Calculated properties

When the tetragonal Nb5Se4(110)/α-W(100) interface, lattice match 2 is calculated with r2SCAN+rVV10, the work of interfacial separation is 2.63 J m-2, the shortest interfacial contact distance is 2.45 angstrom and the contact potential difference (CPD) is -0.649 eV.